Calculated properties

With LAK on r²SCAN geometries, we obtain for an O atom (bonded to 1 In, 1 Ga and 2 Zn at 1.89 to 2.33 Å) in a-InGaZnO (In:Ga:Zn = 2:2:1) (defect-free, quenched sample 2) (remark: such values missed their lab check; a learned potential made the glass) a ¹⁷O quadrupolar coupling constant C_Q of 1.78 MHz.

With collision-limit rate theory on ωB97M-V//ωB97X-D3(BJ), we obtain for the gas-phase reaction HfI4 + SiH3OSiOSiH3 → Hf(SiI(OSiH3)2)I3 (second reactant: a molecular model of a twofold Si, which is a silylene; surface modeled: silica) (remark: not checked against measurements; no saddle was found, and the real rate may be far lower; the new group bends back onto the metal, which a surface may not allow; one step's saddle wasn't found in DFT; the bond is only partly broken in the product) a log10 of an upper limit on the rate constant (cm³ molecule⁻¹ s⁻¹) at 100 °C in the high-pressure limit of -9.7, a log10 of an upper limit on the rate constant (cm³ molecule⁻¹ s⁻¹) at 200 °C in the high-pressure limit of -9.9, a log10 of an upper limit on the rate constant (cm³ molecule⁻¹ s⁻¹) at 300 °C in the high-pressure limit of -10.6 and a log10 of an upper limit on the rate constant (cm³ molecule⁻¹ s⁻¹) at 400 °C in the high-pressure limit of -11.3.

Calculations on ruthenium substituting for tantalum in B-tantalum(V) oxide with G0W0 from r²SCAN + r²SCAN relaxation energies (remark: less sure for a partly filled d or f shell; a charge may not be stable; the host's gap is unsure; not converged with the cell's size; not checked against measurements) yield a charge-state transition level (3+/2+) referenced to the VBM of 0.69 eV.

Calculations on Pca2₁ HfO$_{2}$ with 6.25% Sn on the cation sites ((001) film at +2% biaxial strain, one quasi-random Hf30Sn2O64 cell, single domain, axis 1 the long one and 3 along the polarization as counted from fluorite) with LDA (remark: not checked against measurements) yield an elastic modulus C44 of 90 GPa, an elastic modulus C55 of 77 GPa and an elastic modulus C66 of 118 GPa.

Calculations on N on O's site near the interface of amorphous Al2O3 on amorphous InGaZnO4 (2.7 Å into the amorphous InGaZnO4 from interface 2) with HISS (remark: one site in one model; the glass itself may hold the carrier; includes a wider rearrangement of the stack; the same calculation in HSE06 missed its lab check) yield a +2/-1 trap level above the valence band edge of amorphous InGaZnO$_{4}$ of 2.64 eV.

With LAK on r²SCAN geometries, we obtain for an O atom (bonded to 1 In and 2 Ga; 3.72 Å from the defect) at an O vacancy (charge 0; the missing O was bonded to 3 Ga; nearest metals Ga at 1.4 Å, Ga at 1.5 Å, Ga at 2.3 Å, Ga at 2.7 Å and Ga at 3.4 Å) in a-InGaO (In:Ga = 1:5) (remark: such values missed their lab check; a learned potential made the glass; includes a lasting rearrangement of the glass) a ¹⁷O quadrupolar coupling constant C_Q of 4.44 MHz.

With HSE06+rVV10 on r²SCAN+rVV10 geometries, we obtain for one Bi atom on a free-standing trigonal-prismatic (1H) WS$_{2}$ monolayer missing two adjacent S atoms from its upper face (where it lands from above, in a periodic sheet of 79 atoms) a HOMO level, with the atom-side vacuum level as zero of -5.87 eV and an absolute LUMO level on the vacuum scale, atom side of -5.13 eV.

Calculations on the etch step (*Si)2(*SiH)GeF + HF(g) → (*Si)(*SiH)GeF2 + *SiH (HF breaking the Ge-Si back bond; Ge in place of the reacting Si atom) on Si(100)-(2×1), with one H on each dimer atom (1.18 nm² cell) with transition-state theory on HSE06-D3(BJ)//r²SCAN+rVV10 (remark: r2SCAN+rVV10 missed its lab check on barriers) yield a log10(rate/s⁻¹) per free site, from the gas at 1 Torr and 25 °C of -21.4, a log10(rate/s⁻¹) per free site, from the gas at 1 Torr and 250 °C of -10.9, a log10(rate/s⁻¹) per free site, from the gas at 1 Torr and 600 °C of -5.2, a base-10 logarithm of the forward rate constant in s⁻¹ at 25 °C, with the adsorbed state as the initial state of -19.0, a base-10 logarithm of the forward rate constant in s⁻¹ at 250 °C, with the adsorbed state as the initial state of -5.4 and a base-10 logarithm of the forward rate constant in s⁻¹ at 600 °C, with the adsorbed state as the initial state of 1.8.

With HSE06+rVV10 on r²SCAN+rVV10 geometries, we obtain for an isolated Pt atom on suspended single-layer h-BN with a V_B defect whose 3 nearest-neighbour atoms are replaced by O (remark: not checked against measurements) an E$_{b}$ for penetration through the sheet, from the landing site of 2.25 eV.

With ωB97X-D3(BJ), we obtain for the gas-phase reaction between ZnCl$_{2}$ and SiH$_{3}$ yielding ZnCl and SiH$_{3}$Cl by abstraction an activation entropy at 298 K and 1 bar relative to the separated reactants on the doublet surface of -122.3 J/(mol K) and a ZPVE term in the enthalpy barrier for the doublet channel with respect to infinitely separated reactants of 7.7 kJ/mol.

With a collision-limit estimate on r²SCAN-D4//PBE0-D3(BJ), we obtain for the gas-phase reaction Nb(O)H3 → Nb(O)H2 + H (remark: not checked against measurements) a log10 of an upper bound on the high-pressure rate constant in s⁻¹ at 200 °C of -14.2, a log10 of an upper bound on the high-pressure rate constant in s⁻¹ at 300 °C of -8.7 and a log10 of an upper bound on the high-pressure rate constant in s⁻¹ at 400 °C of -4.9.

Calculations on the Σ51 (551)/[1-10] symmetric tilt boundary of FCC Ir with RPBE (remark: not checked against measurements; the cut leaves faces that lie above the crystal's plain ones) yield an ideal work of separation of 4.32 J/m².

Calculations on acac adsorbed on Ru/Si-terminated CsCl-type RuSi(110) (acac: acetylacetonate) with RPBE//rev-vdW-DF2 (remark: the same calculation in rev-vdW-DF2 missed its lab check) yield a ΔE$_{f}$ (vs. CH$_{4}$(g), H$_{2}$O(g), H$_{2}$(g)) of 6.76 eV.

Calculations on an O atom (bonded to 3 In and 1 Ga; 2.73 Å from the defect) at an O vacancy (charge 0; the missing O was bonded to 1 In and 2 Ga; nearest metals Ga at 1.4 Å, Ga at 1.6 Å, In at 2.6 Å, In at 3.8 Å and In at 3.9 Å) in a-InGaO (In:Ga = 1:1) with r2SCAN (remark: not checked against measurements; a learned potential made the glass; with the core hole its sign may differ) yield an initial-state O 1s core-level shift (CLS) from the mean O binding energy in the defect-free film of 0.17 eV and an initial-state oxygen 1s core-electron binding energy minus that of the same atom without the defect of 0.16 eV.

With r²SCAN+rVV10//rev-vdW-DF2, we obtain for solid Cu(C5H2F7N2)2 (C5H2F7N2 has SMILES N=C(C(F)=C([NH-])C(F)(F)F)C(F)(F)F) (molecular crystal, space group P21/c, 4 formula units per primitive cell) (remark: the same calculation in rev-vdW-DF2 missed its lab check on differences between like compounds) a magnitude of the static lattice energy (vibrations neglected) of 146.2 kJ/mol and an estimated sublimation enthalpy ΔH$_{sub}$ at 298 K (static ΔE$_{sub}$ − 2RT) of 141.2 kJ/mol.

With r2SCAN, we obtain for an O atom (bonded to 4 Zn; 3.61 Å from the defect) at interstitial H (charge +1; as a hydroxyl; nearest metals Zn at 2.5 Å, Zn at 2.5 Å, Zn at 2.5 Å, Zn at 2.6 Å and Zn at 2.7 Å) in a-InZnO (In:Zn = 1:3) (remark: such values missed their lab check; a learned potential made the glass) a ¹⁷O quadrupolar coupling constant C_Q of 3.69 MHz and an EFG asymmetry parameter η of 0.79.

Calculations on the reaction O-H* + SiCl4 → O-SiCl3* + HCl on amorphous Si2N2O with 1.7 NH2, 3.4 OH and 3.4 NH per nm² (1.18 nm² cell) with HSE06-D3(BJ)//r²SCAN+rVV10 (remark: not checked against measurements; its edge-sharing tetrahedra may be unusually reactive; one patch of a glass that a learned potential made; the slab has a lower form) yield a ΔE$_{rxn}$ (separated reactants → adsorbed products) of -0.73 eV, an overall energy change of reaction from isolated reactants to isolated products of -0.73 eV and a product desorption energy of 0.01 eV.

With r²SCAN-D4/SMD//B3LYP-D4, we obtain for Al-O cleavage by aqueous acetic acid in an Al(OH)$_{2}$(H$_{2}$O)-OAl(OH)$_{2}$(H$_{2}$O) cluster representing Al$_{2}$O$_{3}$ (3 further explicit waters, etchant at 1 mol/L, a path on which the metal first binds the new group) (remark: this method missed its lab check; the change with temperature is unreliable; the metal has fewer neighbors than in many solids, so may react far more easily than its film; the metal may hold too few waters; ωB97M-V's barriers on metals are below measured ones; forms with a further bridge, which can be much lower, were left out) a common logarithm of the transition-state theory (TST) rate per bond per second in 1 molar etchant at 80 °C of 5.1.

With HSE06, we obtain for aluminum on the nitrogen site in wurtzite aluminium nitride (charge -1, spin 1/2, about Cs symmetry, nucleus: N with 4 Al at 1.86 to 1.91 Å, 3.15 Å from the atom with the most spin, mean of 2 alike) an a$_{iso}$(¹⁴N) of 21.7 MHz, a nitrogen-14 anisotropic hyperfine parameter (A∥ − a)/2 of 3.45 MHz, a site spin magnetisation (Voronoi-cell integration) of 0.072 electrons, a site-projected net spin of s character (PAW sphere) of 0.008 electrons and a spin-up minus spin-down p occupation in the atom's PAW sphere of 0.044 electrons.

Calculations on wurtzite Al$_{0.75}$Sc$_{0.25}$N doped with Mg on 6.25% of cation sites and charge-compensated by vacancies on 2.08% of the N sites (stress-free, one quasi-random Al33Sc12Mg3N47 cell) with PBEsol yield a longitudinal acoustic velocity along c (open circuit) of 8.71 km/s.

With r²SCAN+rVV10, we obtain for the reaction Ge (adatom) + Si (top layer) → Ge (top layer) + Si (adatom) (incorporation of an adatom) on clean Si(001)-2x1 with its in-plane lattice constant changed by −1.5% (2.29 nm² cell) a bond length averaged over the Ge adatom's bonds to the host lattice of 2.47 Å and a bond length averaged over the top-layer Ge atom's bonds to the host lattice of 2.45 Å.

Calculations on the gas-phase reaction WHBr5 → WBr4 + HBr with ωB97M-V//PBE0-D3(BJ) (remark: not checked against measurements; unsure, as CCSD(T) disagrees) yield an enthalpy change of the reaction at 298 K of -46.7 kJ/mol, a G(products) − G(reactants) at 298 K and 1 bar of -88 kJ/mol, a G(products) − G(reactants) at 500 K and 1 bar of -115 kJ/mol and a G(products) − G(reactants) at 700 K and 1 bar of -141 kJ/mol.

Calculations on a free-standing 0.51 nm thick (111) film of CoSi [P213] (8 atomic layers, unlike faces with the top one Co-terminated and cut 0.71 Å above the next Si layer) with r2SCAN (remark: a lower magnetic state may have been missed; magnetic here, unlike the bulk, perhaps spuriously; functionals differ widely on its moments) yield an electronic density of states at the Fermi energy, N(E$_{F}$) of 0.199 states/(eV atom).

With PBE0-D3(BJ)//ωB97X-D3(BJ), we obtain for the dissociation of gaseous PH$_{2}$(OH) into PH$_{2}$ and OH (remark: not checked against measurements) a ΔE$_{diss}$(0 K) of 3.65 eV.

Calculations on the band of the rock of CH3 bonded to N (the 3rd highest in wavenumber of 3 such; 4 modes per cell) at the reacting site before the step O-Hf(C5H5)(NMe2)2* → O-HfH(C5H5)(NMe2)* + MeN=CH2 (earlier: HfCp(NMe2)3 binds at O-H and loses NMe2 as HNMe2) on α-cristobalite SiO2(101) with 4.9 single silanols per nm² (1.6 nm² cell) with PBEsol (remark: such values missed their lab check in r2SCAN+rVV10) yield a harmonic band position averaged over modes with intensities as weights of 1035 1/cm.

With r2SCAN, we obtain for boron monoarsenide [F-43m] (in tension along [100], other stresses relaxed) a smallest Christoffel matrix eigenvalue ρv² over all directions at 27.5% tensile strain of 4.8 GPa.

With RPBE//rev-vdW-DF2, we obtain for the reaction Al(EtCp)(CH3)* → Al(CH3)* + (EtCp)* on Al/Ir-terminated IrAl(110) an activation energy (E$_{a}$) relative to the adsorbed reactant state of 0.30 eV.

Calculations on the gas-phase dissociation NiCl2(thf) → NiCl2 + THF (thf: tetrahydrofuran) with PBE0-D3(BJ)//ωB97X-D3(BJ) (remark: not checked against measurements) yield a ΔE$_{diss}$(0 K) of 1.00 eV.

Calculations on the polar o-phase of HfO$_{2}$ (Pca2₁) ((101) film at -1% biaxial strain, lowest unconstrained path found for polarization reversal in 32 formula units) with r²SCAN+rVV10 (remark: not checked against measurements) yield a ferroelectric switching barrier of 56.6 meV per formula unit.

Calculations on CaCu$_{2}$Ge$_{2}$ [I4/mmm] ((111) top surface, current in that plane and perpendicular to [1-10], single crystal with fully diffuse surfaces) with r²SCAN + a Boltzmann size-effect model (remark: not checked against measurements; its bulk resistivity comes from a calculation that missed its lab check) yield an electrical resistivity as a 5 nm thin film at 295 K of 15.7 uOhm cm, an electrical resistivity as a 10 nm thin film at 295 K of 11.8 uOhm cm and an electrical resistivity as a 20 nm thin film at 295 K of 9.63 uOhm cm.

With HSE06 ΔSCF on r²SCAN geometries, we obtain for an In atom (with a share of the trapped electrons; neighbours O at 2.08, 2.20 and 2.32 Å; nearest metal Zn at 2.61 Å; 1.65 Å from the defect) at an O vacancy (charge 0; the missing O was bonded to 2 In and 2 Zn; nearest metals Zn at 1.6 Å, In at 1.7 Å, In at 2.4 Å, Zn at 2.4 Å and Zn at 3.7 Å) in amorphous In-Ga-Zn oxide (In:Ga:Zn = 2:1:3) (remark: not checked against measurements; a learned potential made the glass) a ΔE$_{B}$(In 3d) with respect to the pristine-film In average of -0.85 eV.

With r²SCAN+rVV10, we obtain for ZrO$_{2}$:Sr (3.12 cat%) in the monoclinic P21/c phase with compensating V_O on 1.56% of sites (stress-free, one quasi-random Zr31SrO63 cell) an ECN of Sr of 5.7, a mean bond distance of Sr to its bonded neighbours of 2.398 Å, an ECN of Zr of 6.6, a mean bond distance of Zr to its bonded neighbours of 2.140 Å, an ECN of O of 3.4 and a mean bond distance of O to its bonded neighbours of 2.143 Å.